Compound & Symmetry & Method & Atomic volume [Å³ per atom] \\
\hline
FeOsP2 & Pmc21 & r2SCAN & 12 \\